Calculated properties

r2SCAN run on NbPd14In in P4/mmm finished: L* value = 86, colour parameter a* = -1, b* (CIELAB color) = 3, chroma in the CIE L*a*b* colour space = 3
r2SCAN+U run on Ac2ScCrO6 in P21/c finished: Cr–O nearest-neighbor distance = 1.99 Å, Sc–O nearest-neighbor distance = 2.08 Å, Ac–O nearest-neighbor distance = 2.53 Å